| Formula | Space group | Case | Theory | Remark | Result |
|---|---|---|---|---|---|
| VSr3Si2O8 | P-3m1 | P-on-Si substitution, on 1 of 6 sublattice sites | r2SCAN meta-GGA | - | lattice constant a 5.486 Å; lattice parameter c 7.015 Å; average of the 4 shortest interatomic distances from the doping site 1.551 Å; relative change in volume per atom 1.310 % |
| NaGeSb | P63mc | (10-10) surface, 10.4 Å film | DFT (PBEsol) | - | surface energy 0.68 J m⁻² |
| NbAlCN | P3m1 | (11-20) facet, 4.8 Å thin film | DFT-LDA | - | calculated band gap Eg 0.00 eV |
| Fe6Co | R-3m | (0001) surface, 11.3 Å film | DFT (PBEsol) | - | net spin moment 2.31 Bohr magnetons per atom |
| SnNiCu2O4 | P2/m | - | OFR2 | - | largest local spin magnetic moment μ_spin 1.559 Bohr magnetons |
| FeCo5Ga6 | C2/m | Si substituting for Ga (next to 6 Co and 2 Fe), 1 in 12 | WC | doubtful: it includes the strain energy of another functional's geometry | energy of substitution -0.66 eV |
| TaMoS2Se2 | - | sheet | r2SCAN meta-GGA | - | DOS near EF (about ±0.4 eV) 0.469 states/eV per atom |
| Hf4Fe | I4/m | (100) surface, 7.7 Å film | LDA+SOC | - | workfunction 3.72 eV |
| V2TaSi6 | C222 | Hf-on-Ta substitution, on 1 of 4 sublattice sites | DFT (PBEsol) | - | DOS near EF (about ±0.4 eV) 0.397 states/eV per atom |
| Mo5W4Ta | P4/mmm | (110) facet, 8.9 Å thin film | PET-OMAD-S (machine-learned potential) | - | surface energy 3.19 J m⁻² |
| B5P2AsBiSb | P1 | - | rSCAN | doubtful: it includes the strain energy of another functional's geometry | formation energy from the elements 0.08 eV atom⁻¹ |
| CdPb2STe2 | P-3m1 | (11-20) facet, 8.7 Å thin film | HSE06 hybrid DFT | - | avg. NN distance rNN 2.791 Å; film thickness (nucleus to nucleus) 7.851 Å; shortest interatomic contact 2.698 Å |